[r2SCAN+rVV10] Ta2NbB3S2 in No. 156, no spin: mass per unit volume = 8.53 g/cc, cohesion energy = 6.98 eV atom⁻¹, density of states at the Fermi energy = 0.20 per eV per atom
[r2SCAN+rVV10] lithium manganese gallium arsenide Li4MnGaAs3 in No. 59: mass per unit volume = 3.94 g/cc, cohesion energy = 3.16 eV atom⁻¹